When La2NiCrO6 in No. 14 is calculated with r2SCAN+U fit to orders, Monte Carlo, the Curie temperature by the fit to orders is 76 K. When VOF (vanadium(III) oxyfluoride) in No. 92 (transition: Curie) is calculated with r2SCAN+rVV10 fit to orders, Monte Carlo, the Curie temperature by the fit to orders is 211 K. When Rb2CoFeO4 in No. 7 (transition: Curie) is calculated with r2SCAN+U fit to orders, Monte Carlo, the Curie temperature by the fit to orders is 791 K. We ran r2SCAN+U fit to orders, Monte Carlo on TiVF6 in No. 149 and found that its Curie temperature by the fit to orders is 95 K.